Within HISS, a Si dangling bond (backed by three Si, a centre of the Pb family) near the interface of SiO<sub>2</sub>/Si(001) (model 2) (1.2 Å into the Si from interface 2, total charge 0, reaction: Si• + H2 → Si-H + H) (remark: one path at one site in one model; the same calculation in HSE06 missed its lab check) is found to have a reaction energy from separated reactants to separated products of 1.07 eV.
a C dangling bond (backed by three Si, a C adatom over a second-layer C) near the interface of SiO2 on the polar faces of 4H-SiC (model 2) (0.5 Å into the amorphous SiO2 from interface 1, the Si face, (0001), of 4H-SiC against SiO2, total charge 0, reaction: C• + H2 → C-H + H) was studied in RPBE (remark: one path at one site in one model; the same calculation in HSE06 missed its lab check), where its reaction energy from separated reactants to separated products equals 0.11 eV.
Within HISS, a near-interface N dangling bond back-bonded to three Ga for Si<sub>3</sub>N<sub>4</sub> on polar GaN faces (0.9 Å into the GaN from interface 2, the N face, (000-1), of GaN against Si3N4, total charge 0, reaction: N• + H2 → N-H + H) (remark: one path at one site in one model; not checked against measurements) is found to have a reaction energy from separated reactants to separated products of -0.30 eV.
Within r2SCAN+rVV10, the •Ge≡Ge3 defect near the SiO<sub>2</sub>/Ge(001) interface (0.7 Å into the Ge from interface 1, total charge 0, reaction: Ge• + HF → Ge-F + H) (remark: one path at one site in one model; an end point may not be fully relaxed; not checked against measurements) is found to have a reaction energy from separated reactants to separated products of 1.22 eV.
Si dangling bond with two Si and one O back bonds near the Si(001)/HfO<sub>2</sub> interface (0.6 Å into the Si from interface 2, the lower (001) face of Si against HfO2, total charge 0, reaction: Si• + HF → Si-F + H) was studied in HISS (remark: one path at one site in one model; not checked against measurements), where its reaction energy from separated reactants to separated products equals -0.34 eV.
Within RPBE, a Ge dangling bond (backed by three Ge) near the interface of HfO2 on Ge(001) (0.7 Å into the Ge from interface 2, the lower (001) face of Ge against HfO2, total charge 0, reaction: Ge• + H2 → Ge-H + H) (remark: one path at one site in one model; an end point may not be fully relaxed; not checked against measurements) is found to have a reaction energy from separated reactants to separated products of 1.73 eV.
the •Si≡Si3 defect near the HfSiO<sub>4</sub>/Si(001) interface (0.5 Å into the Si from interface 2, the lower (001) face of Si against HfSiO4, total charge 0, reaction: Si• + HCl → Si-Cl + H) was studied in r2SCAN+rVV10 (remark: one path at one site in one model; not checked against measurements), where its reaction energy from separated reactants to separated products equals 0.42 eV.
a dangling bond on a Ge atom back-bonded to two Ge and one Si, near the interface between SiO<sub>2</sub> and unstrained Si<sub>0.25</sub>Ge<sub>0.75</sub>(001) (0.5 Å into the Si0.25Ge0.75 from interface 2, total charge 0, reaction: Ge• + HF → Ge-F + H) was studied in LC-ωPBE (remark: one path at one site in one model; not checked against measurements), where its reaction energy from separated reactants to separated products equals 0.96 eV.
Within r2SCAN+rVV10, a Si₂Ge≡Ge• centre near the SiO<sub>2</sub>/relaxed Si<sub>0.75</sub>Ge<sub>0.25</sub>(001) interface (0.9 Å into the Si0.75Ge0.25 from interface 1, total charge 0, reaction: Ge• + HF → Ge-F + H) (remark: one path at one site in one model; not checked against measurements) is found to have a reaction energy from separated reactants to separated products of 0.90 eV.
a Si dangling bond (backed by one Ge, one O and one Si) near the interface of HfO2/SiO2 on Si0.5Ge0.5(001) strained to Si (0.7 Å into the Si0.5Ge0.5 from interface 1, the upper (001) face of Si0.5Ge0.5 against SiO2, total charge 0, reaction: Si• + HF → Si-F + H) was studied in HISS (remark: one path at one site in one model; an end point may not be fully relaxed; not checked against measurements), where its reaction energy from separated reactants to separated products equals -0.16 eV.
Within hybrid DFT (HSE06), a Ga dangling bond backed by two As atoms and one O atom near the Al<sub>2</sub>O<sub>3</sub> interface with the cation-terminated (001) face of In<sub>0.5</sub>Ga<sub>0.5</sub>As (0.5 Å into the In0.5Ga0.5As from interface 2, the lower cation-terminated (001) face of In0.5Ga0.5As against Al2O3, total charge 0, reaction: Ga-H + HCl → Ga-Cl + H2) (remark: one path at one site in one model; an end point may not be fully relaxed; not checked against measurements) is found to have a reaction energy from separated reactants to separated products of -0.84 eV.